First-principles data

According to r2SCAN, near-interface C_O plus H in an a-SiO₂/a-InGaZnO₄ stack (2.2 Å into the a-InGaZnO₄ from interface 2) (remark: one site in one model; the passivant doesn't stay bonded at the defect; this method missed its lab check) has a bond length O-H (q = +7) of 0.986 Å, an O-H stretch harmonic vibrational frequency in the +7 charge state of 3318 cm⁻¹, an anharmonic O-H stretch wavenumber, charge state +7 of 3013 cm⁻¹, a harmonic O–D stretching frequency, charge state +7 of 2415 cm⁻¹ and an anharmonic ν(O-D), q = +7 of 2255 cm⁻¹.